Crystal	Space group	Method	Result
BiGaTi2S6	P21/m, No. 11	DFT (r2SCAN)	elastic tensor component C46 -4.6 GPa
HfPtZn2	Cmcm, No. 63	DFT (r2SCAN)	elastic tensor component C44 81.4 GPa; elastic tensor component C55 86.3 GPa; elastic tensor component C66 37.6 GPa
HfZrP	Pnma	DFT (r2SCAN)	elastic tensor component C44 109 GPa; elastic tensor component C55 58.5 GPa; elastic tensor component C66 115 GPa
C6H7BrO4	P-1, No. 2	r2SCAN+rVV10	elastic tensor component C44 8.3 GPa; elastic tensor component C55 8.6 GPa; elastic tensor component C66 7.7 GPa; elastic tensor component C14 -1.8 GPa; elastic tensor component C15 -1.7 GPa; elastic tensor component C16 -1.1 GPa
ZrCrP	P4/nmm, No. 129	DFT (r2SCAN)	elastic tensor component C11 245 GPa; elastic tensor component C12 120 GPa; elastic tensor component C13 69.4 GPa; elastic tensor component C33 260 GPa; elastic tensor component C44 105 GPa; elastic tensor component C66 134 GPa
BiGa2Al(BO3)4	C2	DFT (r2SCAN)	elastic tensor component C46 -10.5 GPa
Li2CuP2O7	C2/c	DFT (r2SCAN)	elastic tensor component C44 44.7 GPa; elastic tensor component C55 22.4 GPa; elastic tensor component C66 28.9 GPa; elastic tensor component C15 23.4 GPa; elastic tensor component C25 19.2 GPa; elastic tensor component C35 11.9 GPa
Sc6Ir5Ag	Immm, No. 71	DFT (r2SCAN)	elastic tensor component C44 74.6 GPa; elastic tensor component C55 17.7 GPa; elastic tensor component C66 73.9 GPa
Y4InGe3	Pmm2	DFT (r2SCAN)	elastic tensor component C44 49.3 GPa; elastic tensor component C55 35.8 GPa; elastic tensor component C66 84.6 GPa
HfBi	Pmmn, No. 59	r2SCAN+rVV10	elastic tensor component C44 14.6 GPa; elastic tensor component C55 13.8 GPa; elastic tensor component C66 57.1 GPa
RhAuIn4	P4/mmm, No. 123	DFT (r2SCAN)	elastic tensor component C11 127 GPa; elastic tensor component C12 73.2 GPa; elastic tensor component C13 73.4 GPa; elastic tensor component C33 120 GPa; elastic tensor component C44 30.2 GPa; elastic tensor component C66 26.8 GPa
Cu3Au4Al2	C2/m, No. 12	DFT (r2SCAN)	elastic tensor component C11 200 GPa; elastic tensor component C12 143 GPa; elastic tensor component C13 117 GPa; elastic tensor component C22 199 GPa; elastic tensor component C23 121 GPa; elastic tensor component C33 218 GPa